In5P3Sb2 in Imm2 was studied in SOGGA11 (remark: doubtful: it includes the strain energy of another functional's geometry), where its formation energy per atom equals -0.08 eV per atom.
CsPOBrCl3 in P1 was studied in TPSS (remark: doubtful: it includes the strain energy of another functional's geometry), where its formation energy per atom equals -1.17 eV per atom.
Within SevenNet-0 (machine-learned potential), ScZrZn2 in P4/mmm is found to have a formation energy per atom of -0.32 eV per atom.
PbMg4Te2Se3 in Cm was studied in HSE06 hybrid DFT, where its formation energy per atom equals -1.05 eV per atom.
Zn2GaNO2 in Cmc21 was studied in r2SCAN meta-GGA, where its formation energy per atom equals -1.29 eV per atom.
Within r2SCAN+SOC, VWMo2Si8 in Pmmm is found to have a formation energy per atom of -0.41 eV per atom.
Within MS-PBEl, BaAg2S2 in I41/amd (remark: doubtful: it includes the strain energy of another functional's geometry) is found to have a formation energy per atom of -0.93 eV per atom.
Within PET-OMat-S (machine-learned potential), ZnPd2In in Fm-3m is found to have a formation energy per atom of -0.51 eV per atom.